reaction Mo((CH3)3CN)2(N(CH3)2)2* → Mo(CH3C(CH2)(CH3)N)((CH3)3CN)(N(CH3)2)2* + H* on Mo(321) precovered with 3.0 N(CH3)2 per nm², supercell area of 1.67 nm² by harmonic transition-state theory on r2SCAN+rVV10//rev-vdW-DF2 (remark: the same calculation in rev-vdW-DF2 missed its lab check on clean surfaces' barriers; any barrier to entering the layer is left out; may be too fast, as any rise to the separated fragments isn't counted) => log10 of the reaction probability per collision from the gas (300 °C, if the layer doesn't block it) -5.6
reaction Ru(MeCp)2* → Ru(MeCp)* + (MeCp)* on Ru(0001) precovered with 7.5 CO per nm², supercell area of 1.59 nm² by harmonic transition-state theory on rev-vdW-DF2 (remark: this method missed its lab check on clean surfaces' barriers; any barrier to entering the layer is left out; may be too fast, as any rise to the separated fragments isn't counted) => log10 of the reaction probability per collision from the gas (300 °C, if the layer doesn't block it) -2.7